DFT results

the reaction Ir(acac)2* → Ir(acac)* + acac* on Ir(100), acac: acetylacetonate by RPBE//rev-vdW-DF2 (remark: the barrier may be far too high, as the path may not begin at the reactant's lowest pose) => forward activation barrier from the adsorbed reactant 0.78 eV
Ru(0001) surface step HCHO(a) → CH$_{2}$(a) + O(a) (1.9 MeCp/nm² preadsorbed), lateral cell area: 1.59 nm² by RPBE//rev-vdW-DF2 => forward activation barrier from the adsorbed reactant 0.80 eV, activation barrier for the back reaction starting from separately adsorbed products 1.73 eV